DFT results

[DFT (LDA)] Ti2NbCo6Ni3 [R3m], +1% biaxial strain in the (11-20) plane: average DOS within approximately ±0.4 eV of the Fermi level = 1.206 states/eV per atom
[PET-MAD-S 1.6 (machine-learned potential)] rhombohedral HgZn3S2Te2 [R3m]: bulk modulus B0 = 54 GPa
[SevenNet-0 (machine-learned potential)] Ti3Ni2In3 [P-62m]: Voigt–Reuss–Hill shear modulus = 23.78 GPa, Young's modulus (Voigt–Reuss–Hill average) = 66.54 GPa, elastic tensor component C11 = 151.4 GPa, elastic tensor component C12 = 102.6 GPa, elastic tensor component C13 = 95.90 GPa, elastic tensor component C33 = 116.4 GPa
[MS-B86bl] tetragonal WCoNi2Al4 [P4/mmm]: average DOS within approximately ±0.2 eV of the Fermi level = 0.400 states/eV per atom, electron spin polarization in an energy window around EF = -4.82 %, max. atomic spin moment ms = 1.221 μB
[DFT-r2SCAN] Ag2FeCuP2O8 [P-4], +3% uniaxial strain along [001], other dimensions held: max. atomic spin moment ms = 3.641 μB, E_strain = 1.451 meV per atom, uniaxial tensile stress (negative in compression) = 1.118 GPa
[rMS-RPBEl] monoclinic CuGaTe2 [Pm], under biaxial strain of +1.6% in the (001) plane, other dimensions fixed (remark: doubtful: the gap is so narrow that the bands may be crossed or inverted): calculated Eg (direct) = 0.294 eV [experiment: unstrained CuGaTe2 (chalcopyrite, I-42d): band gap 1.2 eV (300 K)]
[TPSS] Sc3Ga2Al3P8 [Cmm2]: electron effective mass = 0.36 m_0
[MACE-MPA-0 (machine-learned potential)] cubic Zr6GeSb [Pm-3]: volume per atom = 20.8 Å^3/atom